First-principles data

Sr3In4Sn4 in No. 71 | r²SCAN | 450 nm reflectance 60 % | 550 nm reflectance 58 % | 633 nm reflectance 60 % | 650 nm reflectance 61 %
Hf4ZnIn2 in No. 65 | r²SCAN | 450 nm reflectance 57 % | 550 nm reflectance 56 % | 633 nm reflectance 54 % | 650 nm reflectance 53 %
Sr2PdSn8 in No. 123 | r²SCAN | 450 nm reflectance 73 % | 550 nm reflectance 78 % | 633 nm reflectance 77 % | 650 nm reflectance 78 %
Ag3In2Sn in No. 63 | r²SCAN | 450 nm reflectance 75 % | 550 nm reflectance 74 % | 633 nm reflectance 77 % | 650 nm reflectance 78 %
Nb4SnC2Bi in No. 187 | r²SCAN | 450 nm reflectance 50 % | 550 nm reflectance 54 % | 633 nm reflectance 54 % | 650 nm reflectance 57 %
AgCoTe2 in No. 166 | r2SCAN+rVV10 | 450 nm reflectance 40 % | 550 nm reflectance 39 % | 633 nm reflectance 44 % | 650 nm reflectance 44 %
Ir2MnGa in No. 225 | r²SCAN | 450 nm reflectance 50 % | 550 nm reflectance 47 % | 633 nm reflectance 49 % | 650 nm reflectance 49 %
Ta5B2P in No. 140 | r²SCAN | 450 nm reflectance 48 % | 550 nm reflectance 52 % | 633 nm reflectance 53 % | 650 nm reflectance 53 %
Zr4AuC2P in No. 187 | r²SCAN | 450 nm reflectance 44 % | 550 nm reflectance 40 % | 633 nm reflectance 29 % | 650 nm reflectance 31 %
Co5Si3 in No. 193 | r²SCAN | 450 nm reflectance 43 % | 550 nm reflectance 47 % | 633 nm reflectance 50 % | 650 nm reflectance 50 %
HfZr2IrCu2Al3 in Amm2 | r²SCAN | 450 nm reflectance 46 % | 550 nm reflectance 50 % | 633 nm reflectance 53 % | 650 nm reflectance 53 %
Sr3Al2HfO9 in No. 164 | r²SCAN | 450 nm reflectance 5 % | 550 nm reflectance 3 % | 633 nm reflectance 2 % | 650 nm reflectance 2 %
Eu4N2HBr in No. 166 | r²SCAN | 450 nm reflectance 21 % | 550 nm reflectance 18 % | 633 nm reflectance 15 % | 650 nm reflectance 14 %
HfNi5 in F-43m | r²SCAN | 450 nm reflectance 52 % | 550 nm reflectance 61 % | 633 nm reflectance 67 % | 650 nm reflectance 67 %
Dy4NiGa12 in No. 229 | r²SCAN | 450 nm reflectance 65 % | 550 nm reflectance 65 % | 633 nm reflectance 64 % | 650 nm reflectance 63 %
TaCrB4 in No. 191 | r²SCAN | 450 nm reflectance 49 % | 550 nm reflectance 55 % | 633 nm reflectance 63 % | 650 nm reflectance 63 %
Ta3VB8 in P6/mmm | r²SCAN | 450 nm reflectance 60 % | 550 nm reflectance 68 % | 633 nm reflectance 72 % | 650 nm reflectance 73 %
Y2AuAl2 in No. 12 | r²SCAN | 450 nm reflectance 44 % | 550 nm reflectance 49 % | 633 nm reflectance 51 % | 650 nm reflectance 53 %
YCo2As2 in No. 139 | r²SCAN | 450 nm reflectance 43 % | 550 nm reflectance 45 % | 633 nm reflectance 47 % | 650 nm reflectance 49 %
Zr8Pd3Zn in No. 123 | r²SCAN | 450 nm reflectance 60 % | 550 nm reflectance 60 % | 633 nm reflectance 62 % | 650 nm reflectance 62 %
Ca8RhAg2 in No. 12 | r²SCAN | 450 nm reflectance 55 % | 550 nm reflectance 60 % | 633 nm reflectance 61 % | 650 nm reflectance 62 %
TiPt14Cu in No. 123 | r²SCAN | 450 nm reflectance 70 % | 550 nm reflectance 74 % | 633 nm reflectance 75 % | 650 nm reflectance 75 %
Y3MgIr2 in P4/mmm | r²SCAN | 450 nm reflectance 40 % | 550 nm reflectance 45 % | 633 nm reflectance 49 % | 650 nm reflectance 52 %
Ir3PtGa4 in No. 123 | r²SCAN | 450 nm reflectance 42 % | 550 nm reflectance 50 % | 633 nm reflectance 57 % | 650 nm reflectance 57 %
Li5URh6 in Cmmm | r²SCAN | 450 nm reflectance 55 % | 550 nm reflectance 58 % | 633 nm reflectance 60 % | 650 nm reflectance 60 %
Zr3Ir2Zn3 in P-62m | r²SCAN | 450 nm reflectance 57 % | 550 nm reflectance 52 % | 633 nm reflectance 57 % | 650 nm reflectance 57 %
LaRu3Si2 in No. 191 | r²SCAN | 450 nm reflectance 49 % | 550 nm reflectance 46 % | 633 nm reflectance 49 % | 650 nm reflectance 49 %
Ca2PtCu3Sn4 in No. 115 | r²SCAN | 450 nm reflectance 45 % | 550 nm reflectance 50 % | 633 nm reflectance 65 % | 650 nm reflectance 67 %
Y2NS in No. 160 | r²SCAN | 450 nm reflectance 18 % | 550 nm reflectance 31 % | 633 nm reflectance 30 % | 650 nm reflectance 30 %
Pd6Zn2B in No. 225 | r²SCAN | 450 nm reflectance 59 % | 550 nm reflectance 68 % | 633 nm reflectance 69 % | 650 nm reflectance 68 %
NaAg2Br4 in No. 74 | r2SCAN+rVV10 | 450 nm reflectance 8 % | 550 nm reflectance 6 % | 633 nm reflectance 3 % | 650 nm reflectance 3 %
NiIrZn in No. 12 | r²SCAN | 450 nm reflectance 56 % | 550 nm reflectance 62 % | 633 nm reflectance 65 % | 650 nm reflectance 66 %